Computed values

Task: estimate the r²SCAN+rVV10 result for the reaction AcOH → OAc* + H* (by O-H scission; AcOH = acetic acid) on wurtzite-type CoO(0001) surface with a bridging OH coverage of 5.7 nm⁻² (model of the native oxide of Co) (surface cell area 1.40 nm²) (remark: not checked against measurements).
Answer: ΔE_rxn (separated reactants → adsorbed products, surface annealed) -1.83 eV

Task: estimate the PBEsol + defect scattering theory result for an Al-on-Mo antisite defect (AlMo) in rhombohedral MoAl5 (space group #167) (remark: not checked against measurements).
Answer: average residual resistivity per at.% over crystal directions, dilute limit 67.5 μΩ cm per at.%

Task: estimate the RPBE//rev-vdW-DF2 result for an adlayer of N(CH3)2 on Si-terminated tetragonal WSi2(112) (1.24 nm² cell) (remark: not checked against measurements).
Answer: integral formation energy per adsorbate at 0.8 nm⁻² coverage, vs. CH4(g), NH3(g) and H2(g) 1.46 eV, integral formation energy per adsorbate at 1.6 nm⁻² coverage, vs. CH4(g), NH3(g) and H2(g) 1.48 eV, integral formation energy per adsorbate at 2.4 nm⁻² coverage, vs. CH4(g), NH3(g) and H2(g) 1.58 eV, integral formation energy per adsorbate at 3.2 nm⁻² coverage, vs. CH4(g), NH3(g) and H2(g) 1.66 eV, integral formation energy per adsorbate at 4.0 nm⁻² coverage, vs. CH4(g), NH3(g) and H2(g) 1.80 eV and integral formation energy per adsorbate at 4.8 nm⁻² coverage, vs. CH4(g), NH3(g) and H2(g) 1.99 eV

Q: What does ωB97M-V//r²SCAN+rVV10 give for SiMe3Cl adsorbed on hydroxylated monoclinic ZrO2(-111), with 4.5 bridging OH per nm² (coverage 0.75 per nm², reacted: split into SiC3H9 (on O) and Cl (on Zr), 1 Si-Cl bond opened) (remark: not checked against measurements; other products may be lower)?
A: The E_ads for reactive adsorption from the gas phase (negative if exothermic) is -2.01 eV.

Task: estimate the DD-PBE0 on HSE06 geometries result for Ge on Si's site next to interstitial H in 4H-SiC (space group P63mc) (4H polytype, charge 0, spin 1/2, on the quasi-cubic site of Si, about Cs symmetry) (remark: this charge is never the stable one).
Answer: sum of C atomic spin populations 0.36 electrons, sum of Ge atomic spin populations 0.00 electrons, sum of H atomic spin populations 0.47 electrons and sum of Si atomic spin populations 0.17 electrons

Q: What does optB86b-vdW give for untwisted (0°) bilayer InSe under in-plane interlayer translation from AbbA BccB to AbbA CaaC (out-of-plane pressure of 0.5 GPa, stacking labeled bottom to top, anions in uppercase) (remark: not checked against measurements; sensitive to the choice of valence shells)?
A: The shear domain wall energy γDW from the Frenkel-Kontorova model is 0.727 eV/nm, the tensile DW energy (FK model) is 1.206 eV/nm and the tensile soliton width (Frenkel-Kontorova model) is 4.89 nm.

Task: estimate the ωB97X-D3(BJ) result for the gas-phase reaction HfCpCl3 + Si(OOH)(OSiH3)3 → Hf(OOSi(OSiH3)3)Cl3 + CpH (second reactant: a molecular model of a hydroperoxide; surface modeled: silica) (remark: another of the model's groups binds in the highest saddle, which may lie too low).
Answer: S(TS) − S(separated reactants) at 298 K and 1 bar on the singlet spin surface -230.5 J/(mol K) and zero-point vibrational energy contribution to the enthalpy of activation from separated reactants along the singlet path -12.2 kJ mol⁻¹

Q: What does PBEsol (partly with r²SCAN force constants) + T-matrix and Boltzmann transport give for Al-site Co (CoAl) in wurtzite AlN (space group #186) (isotropic average, defect density 1e20 cm-3, -1 charge state, 3 unpaired spins, electron-phonon scattering not included) (remark: the same calculation in r2SCAN missed its lab check on dopants that give free carriers; the defect's scattering is probably a little low; leaves out scattering by the defect's spin or reorientation)?
A: The κL reduction at 300 K is 52 % and the extra thermal resistivity at T = 300 K is 3.5 m K/kW.

Task: estimate the HSE06 on r²SCAN geometries result for a Zn atom (with a share of the trapped electrons; neighbours O at 1.94, 2.11 and 2.11 Å; nearest metal In at 2.57 Å; 3.01 Å from the defect) at interstitial H (charge -1; as a hydroxyl; nearest metals Ga at 2.4 Å, Zn at 2.5 Å, Ga at 2.7 Å, In at 2.9 Å and Zn at 3.0 Å) in low-density amorphous InGaZnO4 (5.53 g/cm³) (remark: such values missed their lab check; a learned potential made the glass; metals trap two of the electrons, and in HSE06 such forms are almost never as stable as charge +1; includes a lasting rearrangement of the glass; the sign means little, as η is near 1).
Answer: QCC C_Q for Zn-67 -32.4 MHz and EFG asymmetry parameter η 0.88

Task: estimate the PBEsol ΔSCF on r²SCAN geometries result for O-site C paired with Hf-site Zr (CO–ZrHf) in monoclinic HfO2 (charge -2, on the O site with 4 Hf at 2.14 to 2.25 Å, atom: C with 1 Zr at 2.10 Å, 3 Hf at 2.10 to 2.16 Å and 3 O at 2.64 to 2.73 Å, part of the defect) (remark: such values missed their lab check).
Answer: C 1s binding energy minus that of interstitial carbon in charge state +4 -11.59 eV

Task: estimate the a collision-limit estimate on ωB97M(2)//PBE0-D3(BJ) result for the gas-phase reaction InMe2(acac) → InMe2 + acac (acac: acetylacetonato) (remark: not checked against measurements).
Answer: log10 of an upper bound on the high-pressure rate constant in s⁻¹ at 200 °C -24.3, log10 of an upper bound on the high-pressure rate constant in s⁻¹ at 300 °C -16.5 and log10 of an upper bound on the high-pressure rate constant in s⁻¹ at 400 °C -11.0

Task: estimate the PBEsol result for the Ru monomer on a monolayer of Mo strained pseudomorphically to Ta(110) (remark: not checked against measurements; the added element's arrangement is assumed).
Answer: lowest hopping diffusion barrier 0.793 eV and Ea (exchange mechanism, adatom with surface atom) 1.094 eV

Q: What does HSE06 (relaxed in HSE06) + transition-state theory with r²SCAN prefactors give for oxygen vacancy in amorphous In–Ga–Zn–O (In:Ga:Zn = 2:1:2) (independent structural model 4 with 161 atoms) (remark: a learned potential made the glass; not checked against measurements; corrected for the glass's own relaxation)?
A: The log10 D (cm²/s) at 100 °C, EF at the CBM, with trapping in charge state 0 is -21.0, the log10 D (cm²/s) at 200 °C, EF at the CBM, with trapping in charge state 0 is -16.9, the log10 D (cm²/s) at 300 °C, EF at the CBM, with trapping in charge state 0 is -14.2 and the log10 D (cm²/s) at 400 °C, EF at the CBM, with trapping in charge state 0 is -12.2.

Q: What does B3LYP-D4/C-PCM give for the aqueous cleavage of the Si-Br bond of Si(SiH3)3-Br (a cluster model of silicon after a halogen's etch) by water (helped by NH4⁺) (3 added explicit waters, c(etchant) = 1 mol/L, along the associative path) (remark: this method missed its lab check)?
A: The ΔG(lower → upper point) at T = 25 °C using the barrier-determining pair from ωB97M-V is 45.3 kJ mol⁻¹.

Task: estimate the ωB97M-V//ωB97X-D3(BJ) result for the gas-phase dissociation SnHEt3⁻ → SnHEt2 + C2H5⁻ (remark: not checked against measurements; the ion is at best metastable).
Answer: fragmentation energy at 0 K 2.30 eV

Q: What does rev-vdW-DF2 give for Ru(tmm)(CO)3 adsorbed on Ru(0001) precovered with 10.1 O per nm² (1.59 nm² cell, tmm: trimethylenemethane)?
A: The adsorbate net charge from Bader charge analysis is -0.03 e, the ΔΦ (after minus before adsorption) is -0.81 eV and the highest adsorbate normal-mode frequency (harmonic approximation) is 3141 cm-1.

Task: estimate the scalar-relativistic r²SCAN result for an isolated F⁰–In⁰ atom pair (lowest state found, impact parameter b = 0, vs. Ecm) (remark: not checked against measurements).
Answer: apsis of the collision at 1 eV 1.470 angstrom, apsis of the collision at 3 eV 1.426 angstrom, apsis of the collision at 10 eV 1.321 angstrom, apsis of the collision at 30 eV 1.163 angstrom, apsis of the collision at 100 eV 0.924 angstrom and apsis of the collision at 300 eV 0.693 angstrom

Q: What does r²SCAN-D4//ωB97X-D3(BJ) give for the gas-phase ion-pair formation e⁻ + Si(CH2SiMe3)(OMe)3 → Si(OMe)3⁻ + CH2SiMe3⁺ (rearranged) + e⁻ (remark: not checked against measurements)?
A: The reaction threshold energy from thermochemistry at 0 K is 9.21 eV.

Q: What does r²SCAN+rVV10 give for tBuCOOH adsorbed on bare θ-TaN(0001), ending in Ta (coverage 1.12 per nm², reacted: split into C5H9 (on Ta), O (on Ta) and OH (on Ta), 2 C-O bonds opened) (remark: this method missed its lab check; the surface is metastable, as it has a lower form; other products may be lower)?
A: The E_ads for reactive adsorption from the gas phase (negative if exothermic) is -8.50 eV.

Q: What does r²SCAN on r²SCAN+rVV10 geometries give for a substrate-free HfO2 film 6 cation layers thick, cut parallel to the (001) plane of the monoclinic P21/c crystal (2×1 cell, bare, doped with 1 Si for Hf per 53 Å² cell, dopants in the outermost cation layer) (remark: not checked against measurements; includes a lasting rearrangement of the host)?
A: The solution energy with α-cristobalite consumed and monoclinic HfO2 released is -0.343 eV per Si and the change in the vacuum level difference across the slab relative to the undoped slab (surface closer to the dopants minus surface farther away) is 0.85 eV.

Q: What does r²SCAN ΔSCF on r²SCAN+rVV10 geometries give for a C atom (in C8H10O2Ru; bonded to 3 C and Ru; one of 2 alike) of the adsorbed product of the step Ru(dmbd)(CO)3 → Ru(dmbd)(CO)2* + CO (dmbd = 2,3-dimethylbutadiene) on hydroxylated α-Al2O3(0001), with 15.3 bridging OH per nm² (coverage 0.73 per nm²) (remark: its lab check passed, but had no case like this; the product may have lower forms)?
A: The carbon 1s ionisation energy referred to the adsorbate-free surface's vacuum level after calibration against a single measured line is 289.83 eV.

Task: estimate the RPBE//r²SCAN+rVV10 result for the reaction In* + F* + SiH4(g) → InH* + SiH3F(g) at a top In atom (originally bonded to 6 F) on InF3(01-12) (1.17 nm² supercell) (remark: not checked against measurements; a state may be metastable).
Answer: energy of reaction for ligand uptake 0.01 eV

Task: estimate the TASK result for V_O near the a-SiO2/a-InGaZnO4 interface, model 2 (interface 1, depth 5.7 Å into a-SiO2, 2 silicon neighbors) (remark: one site in one model; one charge is only metastable; the same calculation in HSE06 missed its lab check).
Answer: ε(+1/0) − E_VBM, a-InGaZnO4 -0.20 eV

Task: estimate the r²SCAN+rVV10 result for the Pt_n cluster (n = 3) on a clean wurtzite ZnO(10-10) slab (most stable horizontal arrangement) (remark: the flat form isn't level).
Answer: minimum intra-cluster Pt-Pt bond length 2.41 angstrom, closest contact with a surface O atom 2.07 angstrom, Σq_Bader over the cluster atoms -0.01 e, Σm_Hirshfeld over the cluster atoms (spin only) 0.0 Bohr magnetons and cluster–substrate binding energy excluding the relaxation of the detached cluster (positive = bound) 5.13 eV